* L12 Pt<sub>3</sub>V, 3 GPa: v2-sregTM magnetic moment 0.3 μB per atom; vs experiment: Pt3V (Cu3Au type, Pm-3m) at ambient pressure: saturation moment per atom 0.0253 μB (atomically ordered)
* titanium vanadium molybdenum oxide (TiVMo<sub>2</sub>O<sub>6</sub>) [R3], uniaxial strain ε = +2% along [0001]: r2SCAN (remark: doubtful) magnetic moment 0.3 μB per atom
* intermetallic HfFe<sub>4</sub>Al<sub>8</sub> [I4/mmm], 5 GPa: r2SCAN+rVV10 magnetic moment 0.4 μB per atom
* thallium iron fluoride (Tl<sub>2</sub>FeF<sub>5</sub>) [P4/mmm]: mBEEF magnetic moment 0.0 μB per atom
* intermetallic RuCo<sub>3</sub>Ni [R3m]: r2SCAN magnetic moment 1.3 μB per atom
* intermetallic CoPt<sub>2</sub>Pd<sub>5</sub> [I4/mmm]: PBEsol (remark: doubtful) magnetic moment 0.5 μB per atom
* scandium vanadium tantalum oxide (ScVTa<sub>2</sub>O<sub>8</sub>) [P2], under biaxial strain of -1.5% in the (001) plane: r2SCAN magnetic moment 0.2 μB per atom
* intermetallic Nb<sub>2</sub>CoAl<sub>4</sub> [Cm], ↑↓↑↓ spin stacking of (010) planes: HSEsol magnetic moment 0.0 μB per atom
* MnFe2Al4 [R-3m], at 10 GPa: LDA (remark: doubtful) magnetic moment 0.0 μB per atom
* strontium vanadium aluminum sulfide (SrVAlS<sub>4</sub>) [P4/nbm]: r2SCAN+D3(BJ)-ATM magnetic moment 0.3 μB per atom
* intermetallic Co<sub>2</sub>Pt<sub>3</sub>Ni<sub>2</sub> [I4mm], uniaxial strain ε = +1.2% along [110]: SOGGA magnetic moment 0.9 μB per atom
* Sr2ReRhO6 [#148]: r2SCAN magnetic moment 0.2 μB per atom
* intermetallic MnGaAl<sub>3</sub> [Imma], under biaxial strain of +0.75% in the (001) plane: PBEsol magnetic moment 0.1 μB per atom
* intermetallic Cr<sub>2</sub>NiZn [P4/mmm]: HSE06 magnetic moment 0.0 μB per atom
* CdLa2MnO6 [R-3], on the lattice of MgLa2MnO6: vdW-DF-cx magnetic moment 0.3 μB per atom
* iron silicide (Fe<sub>3</sub>Si) [Fm-3m]: LDA magnetic moment 1.2 μB per atom; vs experiment: saturation moment per atom 1.21 μB (D0_3 (AlFe3 type), 6.5 K)